Relaxed structures from a DFT study of an As vacancy near the interface of Al2O3 on Ga-terminated GaAs(001)

They can include metastable forms and reference structures, such as a clean host or a free molecule. Learned potentials proposed many of the starting structures, and made any amorphous part.

A periodic cell (Al56As47Ga56H2O95, charge -3), relaxed in r2SCAN:
256
Lattice="11.3358 0 0 0 11.3358 0 -0.0466 0.1965 31.2178" pbc="T T T"
O 1.767 4.064 0.243
Ga 8.678 8.68 0.182
Ga 8.185 2.725 0.291
Ga 2.585 8.8 0.253
Ga 0.148 11.234 0.345
Ga 5.814 5.475 0.363
Ga 5.287 0.444 0.508
Ga 2.882 2.885 1.009
As 9.844 4.262 1.395
As 1.286 7.119 1.483
As 7.092 7.235 1.502
As 4.136 10.018 1.708
As 9.917 10.024 1.756
As 1.369 1.3 1.934
As 6.996 1.41 1.882
As 4.397 4.402 1.989
Ga 11.242 2.921 3.034
Ga 8.489 5.698 2.957
Ga 5.639 8.569 3.045
Ga 2.722 5.81 3.081
Ga 11.322 8.492 3.084
Ga 8.474 11.333 3.241
Ga 2.826 11.306 3.321
Ga 5.729 2.904 3.364
As 9.877 1.512 4.535
As 1.357 4.304 4.471
As 9.876 7.083 4.468
As 4.199 7.183 4.488
As 4.239 1.452 4.65
As 7.172 4.363 4.58
As 1.373 9.873 4.588
As 7.023 9.917 4.569
Ga 11.311 0.038 5.939
Ga 5.633 5.732 5.921
Ga 11.295 5.699 5.948
Ga 2.769 2.895 5.987
Ga 8.494 2.883 6.035
Ga 2.825 8.536 6.025
Ga 8.469 8.49 5.975
Ga 5.652 11.362 6.071
As 9.928 9.943 7.321
As 1.378 1.441 7.387
As 7.105 1.44 7.442
As 4.23 4.304 7.354
As 9.914 4.29 7.399
As 1.389 7.101 7.368
As 7.038 7.073 7.366
As 4.239 9.92 7.449
Ga 5.637 2.877 8.825
Ga 11.298 2.865 8.83
Ga 2.798 5.699 8.801
Ga 8.531 5.743 8.84
Ga 11.263 8.48 8.822
Ga 2.802 11.356 8.847
Ga 5.695 8.481 8.885
Ga 8.544 11.28 8.861
As 4.24 1.433 10.247
As 9.894 1.459 10.234
As 1.357 4.317 10.178
As 7.023 4.338 10.23
As 4.161 7.122 10.22
As 1.33 9.972 10.242
Ga 7.002 10.009 10.178
As 9.687 7.329 10.266
Ga 11.207 5.837 11.465
Ga 8.398 2.846 11.63
Ga 2.751 2.879 11.579
Ga 5.654 5.838 11.699
Ga 2.774 8.574 11.675
Ga 5.721 11.326 11.709
Ga 11.215 11.346 11.747
As 7.088 7.472 12.838
As 4.144 4.329 12.942
As 9.86 4.355 12.905
As 9.678 9.826 12.894
As 1.277 7.133 13.033
As 1.348 1.52 13.057
As 4.21 10.027 13.104
As 6.99 1.479 13.172
Ga 8.402 5.88 14.124
Ga 5.483 2.974 14.425
Ga 11.23 2.994 14.406
Ga 2.714 5.666 14.384
Ga 11.216 8.672 14.403
Ga 8.497 11.273 14.439
Ga 2.841 0.16 14.457
Ga 5.603 8.535 14.5
As 7.012 4.481 15.559
As 9.857 1.489 15.799
As 4.05 7.091 15.815
As 9.804 7.065 15.782
As 1.543 9.953 15.787
As 1.315 4.311 15.944
As 4.097 1.654 16.002
As 7.077 9.957 16.058
Ga 8.199 2.89 16.866
Ga 0.2 0.194 16.977
Ga 5.654 5.791 17.056
Ga 5.785 0.368 17.19
Ga 0.104 5.983 17.278
Ga 8.21 8.057 17.312
Ga 2.715 8.379 17.446
Ga 2.355 2.727 17.573
O 6.945 1.788 17.896
O 0.931 7.647 17.893
O 6.657 7.182 17.956
H 5.048 4.753 18.106
O 1.244 1.273 18.208
O 11.104 10.443 18.448
O 8.666 3.691 18.461
O 4.245 8.383 18.649
O 4.75 11.17 18.67
O 9.471 8.02 18.845
Al 11.17 8.726 18.788
O 11.222 5.093 18.916
O 2.787 3.888 19.011
O 2.192 10.037 19.352
Al 7.527 2.447 19.483
Al 5.829 7.653 19.526
Al 1.063 11.352 19.57
Al 9.998 3.888 19.666
Al 3.861 9.738 19.754
Al 4.384 4.014 20.046
Al 5.212 0.733 20.059
O 6.375 3.785 20.109
Al 1.362 4.754 20.074
O 4.975 6.108 20.247
O 6.917 0.732 20.315
O 9.107 2.319 20.326
O 1.893 6.578 20.28
O 0.308 3.185 20.358
O 7.377 6.935 20.393
Al 8.919 7.709 20.544
O 6.094 9.289 20.477
O 4.359 2.192 20.641
O -0.019 8.588 20.588
Al 7.209 5.234 20.798
O 10.892 11.309 20.801
O 9.033 4.919 20.87
O 1.839 0.939 21.038
Al 3.484 6.688 21.02
O 8.756 9.38 21.12
O 3.794 8.449 21.17
Al 7.344 10.499 21.199
O 4.279 10.99 21.18
O 3.146 4.66 21.274
Al 9.731 1.15 21.368
Al 0.594 7.077 21.399
Al 10.426 9.806 21.576
Al 0.894 2.263 21.692
O 0.319 5.3 21.66
Al 3.407 1.157 21.778
O 9.891 7.146 22.057
O 8.562 0.262 22.239
Al 5.018 9.301 22.19
Al 9.993 5.28 22.384
O 6.76 5.235 22.532
O 10.762 1.87 22.639
O 2.133 2.814 22.849
O 6.473 10.344 22.849
O 3.543 6.554 22.916
Al 2.981 4.516 23.031
O 1.059 7.696 23.015
O 6.022 7.893 23.032
O 6.675 2.137 23.262
O 9.022 3.878 23.33
Al 5.39 6.206 23.315
O 10.754 9.705 23.322
O 3.978 0.885 23.443
Al 7.233 3.823 23.505
O 4.631 4.379 23.631
O 3.726 9.432 23.594
Al 7.651 0.365 23.753
Al 10.651 7.633 23.81
Al 2.662 7.937 23.771
Al 9.84 2.482 24.016
O 10.641 5.84 24.029
Al 7.119 8.891 24.069
O 1.489 0.719 24.284
Al 5.329 1.651 24.263
Al 3.076 10.918 24.444
Al 0.376 10.697 24.462
Al 1.541 2.61 24.617
O 2.032 4.486 24.579
O 8.236 10.21 24.581
O 8.772 7.826 24.679
O 8.76 1.409 24.844
O 11.159 3.106 24.978
O 1.756 9.719 25.012
O 5.304 6.3 25.075
O 6.41 0.521 25.203
O 6.823 4.226 25.163
Al 5.012 4.471 25.409
Al 10.886 4.829 25.403
O 4.683 2.662 25.528
O 2.341 7.212 25.468
Al 9.478 9.394 25.497
O 11.02 8.179 25.565
O 6.108 8.973 25.62
O 10.608 10.788 25.82
O 3.979 11.409 25.93
Al 2.257 5.494 26.033
Al 1.335 8.485 26.218
O 9.4 5.139 26.332
Al 5.863 7.348 26.336
Al 7.797 1.156 26.417
O 2.033 2.323 26.378
Al 5.645 10.543 26.365
Al 8.971 7.11 26.497
Al 3.705 1.739 26.607
Al 7.614 4.579 26.721
O 3.768 4.886 26.654
O 0.633 5.261 26.749
O 7.347 6.518 26.815
O 7.927 2.786 27.043
O 8.882 8.92 27.096
O 4.633 7.244 27.592
Al 10.546 11.089 27.551
O 6.698 11.49 27.6
O 2.089 9.024 27.745
O 9.088 0.691 27.793
Al 0.869 2.302 27.776
O 6.059 4.534 27.801
O 4.823 9.851 27.838
O 0.708 0.557 28.015
O 10.681 3.165 27.991
O 9.95 6.925 27.993
Al 10.41 5.185 28.105
O 4.355 1.678 28.222
Al 4.52 5.55 28.276
Al 9.021 2.652 28.433
Al 3.745 8.544 28.382
O 11.015 9.7 28.506
O 8.63 4.519 28.74
Al 9.658 8.552 28.776
Al 4.822 11.312 28.785
Al 1.426 10.347 28.93
O 1.875 2.843 29.113
O 3.022 5.406 29.097
Al 7.699 11.449 29.221
Al 6.954 4.844 29.305
O 3.018 11.296 29.29
Al 3.142 1.722 29.549
O 0.107 5.34 29.585
O 8.435 9.835 29.708
Al 1.724 4.58 29.797
O 5.68 6.008 29.753
O 8.291 1.838 29.871
O 3.513 8.492 30.056
O 6.018 11.437 30.075
H 10.8 0.931 30.41
O 9.796 7.717 30.466
O 1.184 10.12 30.706
O 6.918 4.194 30.928
O 3.965 1.956 31.058
Ga 10.87 6.248 31.164

A periodic cell (Al56As47Ga56H2O95, charge -2, net moment 1 μB), relaxed in r2SCAN:
256
Lattice="11.3358 0 0 0 11.3358 0 -0.0466 0.1965 31.2178" pbc="T T T"
O 1.739 4.077 0.234
Ga 8.638 8.668 0.181
Ga 8.139 2.715 0.289
Ga 2.553 8.8 0.259
Ga 0.097 11.226 0.337
Ga 5.772 5.47 0.352
Ga 5.235 0.442 0.522
Ga 2.829 2.883 1.013
As 9.792 4.25 1.402
As 1.239 7.124 1.481
As 7.041 7.229 1.505
As 4.063 10.033 1.738
As 9.858 10.03 1.752
As 1.295 1.312 1.929
As 6.943 1.415 1.888
As 4.346 4.409 1.979
Ga 8.429 5.681 2.962
Ga 5.595 8.589 3.042
Ga 11.165 2.906 3.06
Ga 2.664 5.81 3.067
Ga 11.26 8.495 3.072
Ga 8.416 11.336 3.248
Ga 2.722 11.317 3.342
Ga 5.666 2.914 3.357
As 1.294 4.309 4.468
As 9.826 7.075 4.454
As 4.135 7.198 4.465
As 4.161 1.472 4.633
As 9.795 1.507 4.576
As 7.118 4.342 4.6
As 1.235 9.899 4.615
As 6.973 9.922 4.58
Ga 5.57 5.745 5.881
Ga 11.227 5.694 5.94
Ga 2.688 2.897 5.976
Ga 8.487 8.523 5.966
Ga 2.733 8.551 5.966
Ga 5.631 0.111 6.051
Ga 8.372 2.818 6.105
Ga 11.119 11.322 6.053
As 4.158 4.341 7.316
As 6.988 7.109 7.307
As 4.139 9.98 7.332
As 1.274 1.458 7.381
As 9.852 4.28 7.405
As 1.324 7.125 7.352
As 9.632 10.02 7.515
As 7.089 1.327 7.568
Ga 5.616 2.896 8.699
Ga 5.667 8.642 8.7
Ga 11.231 8.62 8.709
Ga 2.751 0.06 8.777
Ga 8.41 5.724 8.768
Ga 2.779 5.757 8.77
Ga 11.165 2.801 8.882
As 9.677 1.28 10.094
As 1.348 4.307 10.122
As 4.211 7.218 10.143
As 9.871 7.164 10.148
Ga 7.09 10.042 10.063
As 4.18 1.529 10.151
As 7.015 4.302 10.202
As 1.331 10 10.215
Ga 5.748 0.199 11.522
Ga 8.503 2.828 11.548
Ga -0.007 5.766 11.532
Ga 8.563 8.713 11.548
Ga 11.259 0.19 11.578
Ga 2.76 2.941 11.56
Ga 5.642 5.821 11.556
Ga 2.814 8.621 11.616
As 9.914 4.33 12.901
As 4.183 4.377 12.921
As 1.401 1.547 13.036
As 1.367 7.155 13.017
As 7.043 7.32 12.959
As 4.328 10.086 12.96
As 7.038 1.528 13.11
As 9.96 10.019 13.066
Ga 8.518 5.81 14.188
Ga 2.938 0.189 14.383
Ga 5.524 2.996 14.387
Ga 11.301 3.003 14.409
Ga 2.798 5.718 14.405
Ga 0.03 8.615 14.484
Ga 5.594 8.644 14.515
Ga 8.461 11.34 14.462
As 7.033 4.494 15.561
As 9.898 1.513 15.789
As 9.866 7.075 15.802
As 4.058 7.206 15.838
As 1.643 10.002 15.766
As 1.383 4.337 15.939
As 4.149 1.679 15.969
As 7.111 9.98 16.062
Ga 8.242 2.916 16.865
Ga 0.254 0.213 16.951
Ga 5.66 5.85 17.021
Ga 5.826 0.411 17.195
Ga 0.179 5.99 17.298
Ga 8.239 8.058 17.317
Ga 2.405 2.741 17.573
Ga 2.704 8.553 17.59
O 7.003 1.803 17.876
O 6.699 7.19 17.95
O 0.951 7.683 17.892
H 5.055 4.805 18.041
O 1.305 1.265 18.186
O 8.713 3.712 18.45
O 11.184 10.428 18.412
O 4.325 8.4 18.645
O 4.804 11.226 18.674
Al 11.157 8.718 18.79
O 11.267 5.103 18.919
O 9.47 8.023 18.85
O 2.838 3.899 18.998
O 2.312 10.007 19.234
Al 7.561 2.456 19.478
Al 5.847 7.641 19.525
Al 1.133 11.318 19.537
Al 10.041 3.893 19.664
Al 3.996 9.758 19.77
Al 5.231 0.787 20.083
O 6.401 3.794 20.08
Al 4.403 4.053 20.065
Al 1.401 4.76 20.101
O 4.957 6.084 20.229
O 6.94 0.76 20.309
O 9.143 2.324 20.307
O 0.351 3.182 20.344
O 1.904 6.601 20.279
O 7.373 6.929 20.399
O 6.096 9.309 20.45
Al 8.914 7.707 20.558
O 0.01 8.608 20.579
O 4.373 2.232 20.674
Al 7.241 5.221 20.802
O 10.912 11.302 20.765
O 9.058 4.923 20.859
O 1.871 0.903 21.004
Al 3.49 6.708 21.03
O 8.764 9.385 21.106
O 3.832 8.462 21.162
Al 7.352 10.511 21.197
O 4.302 11.021 21.175
Al 9.749 1.141 21.348
O 3.117 4.663 21.271
Al 0.598 7.082 21.4
Al 10.435 9.814 21.572
Al 0.913 2.227 21.665
O 0.331 5.301 21.653
Al 3.413 1.186 21.804
O 9.909 7.149 22.042
O 8.577 0.263 22.227
Al 5.034 9.293 22.226
Al 10.009 5.272 22.384
O 6.769 5.222 22.525
O 10.78 1.859 22.617
O 2.169 2.766 22.821
O 6.485 10.342 22.84
O 3.556 6.563 22.91
Al 2.989 4.498 23.028
O 1.066 7.692 23.014
O 6.041 7.886 23.032
O 6.679 2.126 23.263
O 9.031 3.864 23.312
Al 5.398 6.198 23.322
O 10.767 9.704 23.311
O 3.994 0.867 23.453
Al 7.24 3.81 23.508
O 4.638 4.379 23.624
O 3.737 9.421 23.599
Al 7.664 0.355 23.752
Al 10.659 7.63 23.814
Al 2.662 7.931 23.789
Al 9.848 2.464 23.998
O 10.641 5.835 24.023
Al 7.139 8.872 24.087
O 1.496 0.702 24.276
Al 5.342 1.633 24.278
Al 0.384 10.681 24.468
Al 3.085 10.908 24.453
Al 1.546 2.59 24.609
O 2.034 4.459 24.558
O 8.253 10.198 24.568
O 8.771 7.815 24.677
O 8.77 1.4 24.836
O 11.163 3.096 24.958
O 1.767 9.7 25.011
O 5.301 6.297 25.077
O 6.423 0.504 25.206
O 6.825 4.226 25.158
Al 5.015 4.463 25.413
Al 10.868 4.815 25.399
O 4.686 2.654 25.528
O 2.332 7.194 25.468
Al 9.482 9.385 25.506
O 11.022 8.18 25.559
O 6.112 8.967 25.625
O 10.613 10.779 25.822
O 3.986 11.405 25.936
Al 2.244 5.472 26.023
Al 1.333 8.472 26.225
O 9.386 5.134 26.324
Al 5.852 7.344 26.344
Al 7.8 1.143 26.419
O 2.028 2.313 26.371
Al 5.647 10.535 26.384
Al 8.954 7.1 26.501
Al 3.703 1.736 26.612
O 3.755 4.871 26.64
Al 7.605 4.568 26.728
O 0.622 5.242 26.734
O 7.333 6.511 26.822
O 7.912 2.776 27.034
O 8.87 8.91 27.093
O 4.612 7.24 27.587
Al 10.539 11.089 27.554
O 6.698 11.48 27.605
O 9.087 0.696 27.787
Al 0.853 2.301 27.769
O 6.033 4.526 27.786
O 2.075 9.016 27.752
O 4.809 9.843 27.847
O 0.7 0.555 28.014
O 10.661 3.161 27.984
O 9.94 6.918 27.989
Al 10.384 5.174 28.105
O 4.334 1.665 28.232
Al 4.49 5.543 28.265
Al 9.002 2.635 28.428
Al 3.729 8.533 28.393
O 10.995 9.696 28.508
O 8.598 4.512 28.723
Al 9.639 8.546 28.779
Al 4.781 11.295 28.806
Al 1.404 10.341 28.938
O 1.855 2.848 29.106
O 2.978 5.421 29.066
Al 7.664 11.44 29.234
Al 6.921 4.834 29.296
O 2.989 11.291 29.302
Al 3.112 1.72 29.552
O 0.071 5.332 29.587
O 5.641 5.995 29.741
O 8.405 9.826 29.707
Al 1.696 4.586 29.787
O 8.258 1.829 29.867
O 3.496 8.5 30.068
O 5.981 11.427 30.09
H 10.759 0.911 30.387
O 9.759 7.706 30.466
O 1.151 10.117 30.711
O 6.882 4.191 30.921
O 3.918 1.954 31.068
Ga 10.831 6.235 31.168

A periodic cell (Al56As47Ga56H2O95, charge -2, net moment 1 μB), relaxed in r2SCAN:
256
Lattice="11.3358 0 0 0 11.3358 0 -0.0466 0.1965 31.2178" pbc="T T T"
O 1.747 4.086 0.243
Ga 8.665 8.696 0.188
Ga 8.157 2.737 0.293
Ga 2.564 8.82 0.263
Ga 0.117 11.249 0.343
Ga 5.788 5.495 0.356
Ga 5.248 0.461 0.524
Ga 2.855 2.905 1.015
As 9.804 4.29 1.412
As 1.256 7.15 1.502
As 7.049 7.272 1.501
As 4.071 10.057 1.748
As 9.895 10.047 1.773
As 1.322 1.333 1.936
As 6.96 1.439 1.894
As 4.366 4.434 1.993
Ga 11.201 2.95 3.043
Ga 8.445 5.748 2.959
Ga 2.693 5.845 3.088
Ga 11.309 8.531 3.118
Ga 5.599 8.612 3.053
Ga 8.436 0.022 3.246
Ga 5.694 2.941 3.374
Ga 2.734 11.342 3.363
As 1.316 4.343 4.477
As 9.84 7.132 4.484
As 4.147 7.24 4.506
As 9.832 1.54 4.55
As 7.124 4.427 4.59
As 6.987 9.948 4.583
As 4.186 1.485 4.651
As 1.297 9.92 4.694
Ga 5.582 5.805 5.933
Ga 11.266 5.753 5.946
Ga 2.717 2.929 5.977
Ga 8.464 2.944 6.011
Ga 8.44 8.531 6
Ga 5.596 0.061 6.067
Ga 11.161 0.062 6.057
Ga 2.835 8.605 6.098
As 4.145 4.39 7.335
As 1.346 1.462 7.394
As 7.014 1.548 7.385
As 9.904 4.318 7.397
As 7.002 7.142 7.394
As 1.315 7.185 7.397
As 9.659 10.053 7.512
As 4.329 9.928 7.552
Ga 11.264 2.869 8.823
Ga 5.553 2.953 8.751
Ga 8.446 5.724 8.773
Ga 2.765 5.791 8.801
Ga 11.199 8.623 8.803
Ga 2.818 11.387 8.811
Ga 6.011 8.662 9.145
Ga 8.007 11.388 9.132
As 4.294 1.43 10.196
As 9.813 1.452 10.197
As 1.361 4.324 10.16
As 7.008 4.322 10.212
As 4.216 7.199 10.178
As 9.728 7.243 10.201
As 1.353 9.994 10.232
Ga 6.192 11.301 11.239
Ga 7.895 8.724 11.29
Ga 2.773 2.851 11.549
Ga 11.27 5.815 11.528
Ga 8.44 2.88 11.629
Ga 5.563 5.758 11.611
Ga 11.217 11.388 11.645
Ga 2.845 8.606 11.653
As 4.123 4.305 12.947
As 9.921 4.334 12.917
As 9.716 9.884 12.897
As 4.439 10.094 12.862
As 1.371 1.486 13.017
As 1.342 7.155 13.015
As 6.952 7.216 13.028
As 7.026 1.452 13.073
Ga 8.498 5.773 14.216
Ga 2.968 0.129 14.318
Ga 5.498 2.919 14.362
Ga 11.292 2.959 14.405
Ga 2.751 5.692 14.407
Ga 11.256 8.622 14.39
Ga 8.468 11.301 14.428
Ga 5.535 8.617 14.511
As 7.008 4.421 15.547
As 1.612 9.96 15.692
As 9.892 1.464 15.777
As 9.84 7.065 15.796
As 4.027 7.162 15.848
As 1.352 4.306 15.938
As 4.127 1.623 15.954
As 7.09 9.952 16.041
Ga 0.272 0.183 16.924
Ga 8.233 2.864 16.858
Ga 5.649 5.803 17.013
Ga 5.816 0.375 17.185
Ga 0.152 5.974 17.288
Ga 8.212 8.045 17.306
Ga 2.396 2.72 17.56
Ga 2.687 8.514 17.563
O 6.988 1.77 17.881
O 6.684 7.151 17.939
O 0.929 7.663 17.882
H 5.047 4.764 18.048
O 1.301 1.244 18.172
O 8.709 3.676 18.437
O 11.181 10.413 18.391
O 4.315 8.38 18.637
O 4.795 11.198 18.67
O 9.453 8.017 18.842
Al 11.141 8.705 18.777
O 11.253 5.088 18.913
O 2.824 3.88 18.989
O 2.298 9.992 19.22
Al 7.553 2.438 19.475
Al 5.837 7.623 19.513
Al 1.121 11.304 19.523
Al 10.029 3.877 19.658
Al 3.979 9.74 19.754
Al 4.396 4.038 20.048
Al 5.226 0.766 20.072
O 6.397 3.779 20.078
Al 1.389 4.746 20.09
O 4.951 6.071 20.222
O 6.933 0.743 20.312
O 9.13 2.316 20.315
O 0.34 3.169 20.34
O 1.896 6.587 20.27
O 7.365 6.918 20.391
O 6.091 9.293 20.451
Al 8.904 7.698 20.55
O -0.002 8.595 20.569
O 4.367 2.213 20.659
Al 7.234 5.209 20.795
O 10.901 11.29 20.754
O 9.052 4.914 20.852
O 1.862 0.891 21
Al 3.482 6.694 21.018
O 8.757 9.373 21.108
O 3.819 8.449 21.155
Al 7.346 10.498 21.196
O 4.295 11.002 21.169
Al 9.744 1.129 21.346
O 3.114 4.651 21.26
Al 0.591 7.073 21.392
O 0.325 5.291 21.65
Al 10.43 9.802 21.566
Al 0.908 2.217 21.661
Al 3.41 1.167 21.79
O 9.901 7.14 22.039
O 8.574 0.252 22.229
Al 5.026 9.286 22.21
Al 10.003 5.266 22.377
O 6.766 5.216 22.521
O 10.777 1.846 22.617
O 2.158 2.764 22.819
O 6.478 10.335 22.841
O 3.549 6.551 22.902
Al 2.984 4.491 23.018
O 1.06 7.686 23.007
O 6.034 7.881 23.029
O 6.677 2.12 23.262
O 9.027 3.86 23.31
Al 5.394 6.193 23.313
O 10.764 9.7 23.308
O 3.989 0.861 23.444
Al 7.236 3.806 23.505
O 4.633 4.374 23.616
O 3.729 9.415 23.591
Al 7.661 0.354 23.751
Al 10.655 7.625 23.811
Al 2.659 7.923 23.776
Al 9.847 2.461 23.995
O 10.637 5.83 24.021
Al 7.129 8.875 24.079
O 1.493 0.701 24.277
Al 5.335 1.629 24.271
Al 3.082 10.903 24.447
Al 0.38 10.681 24.464
Al 1.542 2.589 24.606
O 2.036 4.457 24.557
O 8.246 10.198 24.571
O 8.77 7.815 24.679
O 8.766 1.4 24.838
O 11.16 3.095 24.958
O 1.762 9.702 25.01
O 5.297 6.293 25.071
O 6.42 0.506 25.208
O 6.819 4.221 25.156
Al 5.007 4.461 25.402
Al 10.866 4.814 25.398
O 4.679 2.652 25.52
O 2.332 7.194 25.462
Al 9.479 9.385 25.503
O 11.021 8.177 25.559
O 6.106 8.967 25.622
O 10.61 10.78 25.821
O 3.983 11.402 25.932
Al 2.246 5.472 26.018
Al 1.335 8.473 26.221
O 9.386 5.137 26.329
Al 5.848 7.342 26.336
Al 7.798 1.15 26.419
O 2.026 2.314 26.372
Al 5.646 10.536 26.38
Al 8.955 7.103 26.501
Al 3.7 1.734 26.607
O 3.758 4.873 26.642
Al 7.601 4.572 26.722
O 0.624 5.244 26.733
O 7.331 6.512 26.816
O 7.917 2.783 27.038
O 8.872 8.915 27.096
O 4.613 7.242 27.587
Al 10.54 11.092 27.552
O 6.693 11.489 27.61
O 9.085 0.698 27.794
Al 0.858 2.305 27.772
O 6.043 4.53 27.798
O 2.079 9.02 27.75
O 4.814 9.848 27.851
O 0.7 0.56 28.017
O 10.667 3.168 27.989
O 9.939 6.922 27.994
Al 10.391 5.18 28.109
O 4.34 1.674 28.226
Al 4.501 5.545 28.266
Al 9.007 2.647 28.432
Al 3.733 8.539 28.394
O 11.002 9.701 28.509
O 8.612 4.518 28.737
Al 9.646 8.552 28.779
Al 4.8 11.308 28.799
Al 1.412 10.349 28.935
O 1.859 2.851 29.112
O 3 5.413 29.084
Al 7.676 11.454 29.235
Al 6.935 4.849 29.302
O 3.002 11.3 29.302
Al 3.124 1.729 29.55
O 0.086 5.347 29.59
O 5.658 6.014 29.745
O 8.42 9.844 29.717
Al 1.705 4.589 29.793
O 8.27 1.845 29.876
O 3.495 8.506 30.07
O 5.992 11.443 30.095
H 10.771 0.94 30.405
O 9.775 7.724 30.472
O 1.16 10.136 30.714
O 6.896 4.212 30.931
O 3.934 1.974 31.066
Ga 10.851 6.257 31.17
